According to r²SCAN, a Ga atom (bonded to 4 O; 3.65 Å from the defect) at interstitial H (charge -1; as a hydroxyl; nearest metals Zn at 2.7 Å, Ga at 2.7 Å, Ga at 2.9 Å, In at 2.9 Å and Ga at 3.2 Å) in amorphous In-Ga-Zn oxide (In:Ga:Zn = 1:3:2) (remark: such values missed their lab check; a learned potential made the glass; metals trap two of the electrons, and in HSE06 such forms are almost never as stable as charge +1) has a ⁷¹Ga C_Q of 19.6 MHz and a quadrupolar asymmetry parameter ηQ of 0.89.

At the r²SCAN level, a Ga atom (with a share of the trapped electrons; neighbours O at 1.86, 1.90 and 1.91 Å; nearest metal In at 2.70 Å; 1.71 Å from the defect) at an O vacancy with one H 2.9 Å away (charge -1; as H on metal; the missing O was bonded to 2 In, 1 Ga and 1 Zn; the metals nearest to the vacant site are In at 1.4 Å, Ga at 1.7 Å, In at 2.5 Å, Zn at 2.5 Å and In at 3.6 Å) in amorphous InGaZnO_x (In/Ga/Zn molar ratio 3/1/1) (remark: a learned potential made the glass; metals trap two of the electrons, and in HSE06 such forms are almost never as stable as charge +1) shows a sphere-projected s population difference for the same atom (defective minus defect-free) of 0.07.

At the ωB97X-D3(BJ) level, the saddle point for the gas-phase Ta(OH)3Cl2 + H2O → Ta(OH)4Cl + HCl protonolysis reaction (along the singlet reaction coordinate) shows a r_H–Cl (forming bond) of 1.36 Å and a Mayer bond order of the forming H-Cl bond of 0.78.

At the HSE06 (partly with r2SCAN force constants) + T-matrix and Boltzmann transport level, F at an interstitial site (F_i) in B3 aluminum phosphide (q = -1, without phonon-carrier scattering) (remark: the same calculation in r2SCAN missed its lab check on dopants that give free carriers; the defect's scattering is probably a little low; rough, as an atom is too loosely held to be harmonic) shows a lattice thermal conductivity at 300 K for a defect concentration of 1 × 10¹⁷ cm⁻³ of 105 W/m·K, a phononic thermal conductivity at 300 K with 1 × 10¹⁸ defects per cubic centimeter of 102 W/m·K, a lattice thermal conductivity at 300 K for a defect concentration of 1 × 10¹⁹ cm⁻³ of 84.9 W/m·K, a κL at 300 K with 1 × 10²⁰ defects/cm³ of 43.1 W/m·K and a lattice thermal conductivity κL (300 K, 1e21 defects/cm³) of 15.1 W/m·K.

At the LAK with a full core hole on r2SCAN geometries level, an O atom (neighbours In at 2.09 Å (which has 5 O), In at 2.15 Å (5 O), In at 2.18 Å (6 O)) in amorphous InGaZnO_x (In/Ga/Zn molar ratio 10/1/1) (pristine, quenched model 1, 1 eV broadening, energies calibrated against the measured ZnO peak) (remark: not checked against measurements; a learned potential made the glass) shows an oxygen K-edge photoabsorption cross section at peak 1 of 2 of 1.09 Mb and an O K-edge XAS peak cross-section (peak 2 of 2) of 0.57 Mb.

At the HSE level, the S-decorated Si dangling-bond defect (two Si-Si back bonds, one Si-O back bond) close to the Si(001)-HfO2 interface (in the silicon, 0.5 Å away from interface 1 with HfO2, top (001) face) (remark: one site in one model; the site was built around H, so may be tight; a lower structure may be missing; the passivant also bonds to other atoms; not checked against measurements) shows a passivation reaction energy (negative if exothermic) exchanging atoms with orthorhombic S8 (Fermi level at mid-gap of Si) of -1.37 eV and a passivation energy ΔE_pass with H2S as precursor and H2 as by-product (negative = exothermic), EF at midgap of Si of -0.95 eV.

According to r²SCAN, zinc-blende-type GaN alloyed with Be and Hf at cation fractions of 12.5% and 12.5%, respectively (stress-free, Ga36Be6Hf6N48 SQS supercell, one configuration) (remark: not checked against measurements) has an energy relative to the wurtzite phase of 5.6 meV per formula unit.

At the HSE level, S adatom on freestanding monolayer 1T-HfS2 (remark: one charge is never the lowest in HSE06 (negative U); such values missed their lab check) shows a (0/-1) level relative to the valence band maximum of 2.28 eV and a (0/-1) level's depth below the conduction band minimum of -0.10 eV.

According to ωB97M-V//ωB97X-D3(BJ), the gas-phase dissociation CoCp(CO)(SMe2)⁺ → CoCp(SMe2)⁺ + CO (remark: not checked against measurements; the double hybrid and the other functionals disagree) has a ΔE_diss(0 K) of 1.08 eV.

At the r²SCAN level, interfacial diffusion of C at the Cu(111)/W(110) coincidence interface (10:8 coincidence cell, rotation angle 5.3°, W strained by -0.3% and -2.3%) (remark: this method missed its lab check; an idealized interface) shows an activation energy Q for diffusion parallel to [-101], incl. any defect formation of 1.33 eV, an activation energy Q for diffusion parallel to [1-21], incl. any defect formation of 1.26 eV, an activation energy difference relative to bulk diffusion, along the easiest direction of 0.10 eV and a Qgb,min − Q_bulk + E_seg of -1.81 eV.

According to DD-PBE0 on HSE06 geometries, S incorporated on the O sublattice (S_O) in beta-gallium(III) oxide (space group #12) (charge +3, spin 1/2, on the O site with 3 Ga at a mean 1.91 Å, about C1 symmetry, nucleus: O with 3 Ga at 1.85 to 1.97 Å, 2.82 Å from the atom with the most spin) (remark: this charge is never the stable one) has an isotropic ¹⁷O hyperfine constant A_iso of -13.7 MHz, a ¹⁷O dipolar hyperfine coupling T (A∥ = a_iso + 2T) of -9.46 MHz, an oxygen-17 quadrupole coupling constant (QCC) of 5.84 MHz and a spin-up minus spin-down electron count in the atom's Voronoi cell of 0.056 electrons.

At the PBEsol on r2SCAN geometries level, Pd diffusion by exchange with a vacancy in rhodium silicide (RhSi) (space group #62) (replacing rhodium, paired with a rhodium vacancy, b the shortest and c the longest axis) (remark: not checked against measurements; an upper bound; activation energies built on it missed their lab check) shows an Em along [010] of 3.10 eV, an upper limit of the migration energy within the (001) plane of 3.16 eV, an upper bound on the migration barrier for three-dimensional diffusion of 3.63 eV and a highest transition-state energy among the impurity hops, referenced to the ground-state impurity–vacancy complex of 2.67 eV.